With AM05, we obtain for Ni3Ag3Sn2 (space group Amm2) (-3% biaxial strain in the (001) plane, other dimensions held) a DOS within ~0.2 eV of E_F of 0.545 states/eV per atom.
With PBE, we obtain for NiPdSi2 (space group P21/m, No. 11) a DOS within ~0.2 eV of E_F of 0.347 states/eV per atom.